Within DFT (r2SCAN), C2EuMgO6 (R-3) is found to have an E_form of -2.29 eV per atom.

C3H6N4O5 (P2_1/c) was studied in r2SCAN+rVV10, where its E_form equals -0.20 eV per atom.

Within DFT (r2SCAN), Au4Hf3 (I4/mmm) is found to have an E_form of -0.60 eV per atom.

La2SeZn (Cmcm) was studied in r2SCAN+rVV10, where its E_form equals -1.25 eV per atom.

Within r2SCAN+rVV10, Ba3In2As4 (Pnnm) is found to have an E_form of -1.08 eV per atom.

Within r2SCAN+U+rVV10, Br9Cr2Cs3Na (P-3m1) is found to have an E_form of -1.54 eV per atom.

Within DFT (r2SCAN), InNi2Y6 (Immm) is found to have an E_form of -0.35 eV per atom.

Within DFT (r2SCAN), Cu6S8SiW (P6_3mc) is found to have an E_form of -0.54 eV per atom.

Within r2SCAN+rVV10, C15H12Cl4N4S4 (C2/c) is found to have an E_form of -0.01 eV per atom.

FeNiP4 (P2/m) was studied in DFT (r2SCAN), where its E_form equals -0.42 eV per atom.

Within r2SCAN+U, F6Fr2Mo (I4/mmm) is found to have an E_form of -2.96 eV per atom.

AgCl6LiPd (P4_2nm) was studied in DFT (r2SCAN), where its E_form equals -0.90 eV per atom.

C10H7CuN7O (P-1) was studied in r2SCAN+rVV10, where its E_form equals 0.07 eV per atom.

Within DFT (r2SCAN), EuNiSi2 (Cmcm) is found to have an E_form of -0.70 eV per atom.

Within DFT (r2SCAN), AuY3Zn3 (Imm2) is found to have an E_form of -0.52 eV per atom.

CrO(PO4) (Pnma) was studied in r2SCAN+U, where its E_form equals -2.08 eV per atom.

Na3Pa2Te6Th (P-1) was studied in r2SCAN+rVV10, where its E_form equals -1.14 eV per atom.

Al2AuHf2 (P4/mbm) was studied in DFT (r2SCAN), where its E_form equals -0.55 eV per atom.

Pr2Pd2Pb (P4/mbm) was studied in DFT (r2SCAN), where its E_form equals -0.85 eV per atom.

Within r2SCAN+rVV10, C10H9O3N2Cl·H2O (P1) is found to have an E_form of -0.35 eV per atom.

Within DFT (r2SCAN), AlCu2RhSc4 (R-3m) is found to have an E_form of -0.53 eV per atom.

FeTaO4 (iron(III) tantalate) (C2/m) was studied in r2SCAN+U, where its E_form equals -2.58 eV per atom.

Within DFT (r2SCAN), TiPd12Au3 (P4/mmm) is found to have an E_form of -0.23 eV per atom.

Within DFT (r2SCAN), N2OTaY (Pnma) is found to have an E_form of -2.20 eV per atom.